DFT results

10H-zinc monosulfide (P6$_{3}$mc), +1.6% biaxial strain in the (0001) plane | r2SCAN | strain perpendicular to the (0001) plane -0.891 %
Fe$_{6}$SnAs (P-6m2), -3% biaxial strain in the (0001) plane | PBE | strain perpendicular to the (0001) plane 2.286 %
ordered Si$_{0.5}$Ge$_{0.5}$ (P3m1), +1.2% biaxial strain in the (0001) plane | PBEsol | strain perpendicular to the (0001) plane -0.487 %
ordered In$_{0.5}$Al$_{0.5}$P$_{0.5}$As$_{0.5}$ (P3m1), +0.5% biaxial strain in the (0001) plane | PBEsol | strain perpendicular to the (0001) plane -0.258 %
ordered In$_{0.75}$Ga$_{0.25}$Te (P3m1), +1% biaxial strain in the (0001) plane | PBE+D3(BJ) | strain perpendicular to the (0001) plane -0.683 %
ordered In$_{0.5}$Ga$_{0.5}$P$_{0.5}$As$_{0.5}$ (P3m1), +2.4% biaxial strain in the (0001) plane | PBEsol | strain perpendicular to the (0001) plane -1.102 %
VSnS$_{4}$ (P3m1), -1.5% biaxial strain in the (0001) plane | PBE+D3(BJ) | strain perpendicular to the (0001) plane 0.925 %
TaNbC (P3m1), -1.5% biaxial strain in the (0001) plane | PBEsol | strain perpendicular to the (0001) plane 0.877 %